First-principles data

Compound  Case  Method  Remark  out-of-plane IR intensity per cell [km/mol]
Si(100)-(2×1), with one H on each dimer atom  band of the Mo-O stretch of O bonded to Mo (one mode per cell) at the reacting site after the step Si-H* + MoOCl4 → Si-MoOCl3* + HCl, 1.2 nm² cell  rev-vdW-DF2  not checked against measurements; the product may have lower forms  0.0
Q³ α-cristobalite SiO2(101) surface (4.9 SiOH nm⁻²)  band of the skeletal bend at C bonded to three C and N (mixed with the skeletal bend at Mo bonded to three N and O; rock of CH3 bonded to C; one mode per cell) at the reacting site after the step O-H* + Mo(NtBu)2(NMe2)2 → O-Mo(NtBu)2(NMe2)* + HNMe2, in-plane cell area of 1.6 nm²  PBEsol  not checked against measurements; the product may have lower forms  1.0
Ru(0001) (clean)  band of the C-H stretch of CH3 bonded to N (the 3rd highest in wavenumber of 5 such; one mode per cell) at the reacting site after the step Hf(NMe2)4 → Hf(NMe2)3* + NMe2*, in-plane cell area of 1.0 nm²  rev-vdW-DF2  not checked against measurements; the product may have lower forms  1.6
surface-hydroxylated α-Al2O3(0001) with bridge-bonded OH at an areal density of 15.3 nm⁻²  band of the twist of CH2 bonded to two C (mixed with the wag of CH2 bonded to two C; C-C stretch of CH2 bonded to two C; the higher in wavenumber of 2 such; 2 modes per cell) at the reacting site after the step Ru(chd)(CO)3 → Ru(chd)(CO)2* + CO (chd = 1,3-cyclohexadiene), in-plane cell area of 1.4 nm²  r²SCAN+rVV10  not checked against measurements; the product may have lower forms  1.5
(-111) facet of monoclinic HfO2 hydroxylated to 2.3 terminal and 2.3 bridging OH sites per nm²  band of the Hf-N stretch of NH bonded to C and Hf (mixed with the skeletal bend at C bonded to two C and N; skeletal bend at Hf bonded to N and six O; the lower in wavenumber of 2 such; one mode per cell) at the reacting site after the step OH* + aniline → NHPh* + H2O, in-plane cell area of 1.3 nm²  PBEsol  not checked against measurements; the product may have lower forms; less sure, as it couples to atoms that were held  4.1
β-Si3N4(0001) with 6.0 OH and 6.0 NH per nm²  band of the O-H stretch of hydrogen-bonded OH bonded to Si (the higher in wavenumber of 2 such; 2 modes per cell) at the reacting site after the step O-H* + Hf(NMe2)4 → O-Hf(NMe2)3* + HNMe2, 1.5 nm² cell  r²SCAN+rVV10  not checked against measurements; the product may have lower forms  6.3
amorphous InGaZnO4 with 6.9 OH per nm²  band of the O-H stretch of OH bonded to Ga and In (2 modes per cell) at the reacting site before the step O-H* + AlMe3 → O-AlMe2* + CH4, 1.2 nm² cell  rev-vdW-DF2  not checked against measurements; one small patch, and a learned potential made the glass  35